Computed values

We ran r2SCAN on a monoclinic Ba₈Au₂P(100) slab in #12 (19.9 Å thick film) and found that its density of states within about 0.2 eV of the Fermi energy is 0.910 states/eV per atom.

We ran r2SCAN on a hexagonal Y₃PtAl₃Si₂(10-10) slab in #189 (11.8 Å thick film) (remark: doubtful) and found that its density of states within about 0.2 eV of the Fermi energy is 0.271 states/eV per atom.

We ran PBEsol on LiAg3Hg2Si2Se8 in P1 and found that its E_f is -0.36 eV per atom.

We ran r2SCAN+rVV10+SOC on neutral antisite Hf on the Cu sublattice (HfCu) in tetragonal HfTiNi₂Cu₂Ga₂ in #115 (32-atom simulation cell) and found that its density of states within about 0.4 eV of the Fermi energy is 0.415 states/eV per atom.